DFT results

DFT (LDA) predicts that rhombohedral Li₂RuBr₆ (R-3, rhombohedral) has a volume of 22.3 Å³/atom.

DFT (LDA) gives a neutral vacancy on the scandium sublattice (V_Sc) (site 2 of 3) in monoclinic Sc₃MoN₄ (P2/c, monoclinic) (supercell of 32 atoms) a DOS within ~0.4 eV of E_F of 0.229 states/eV per atom.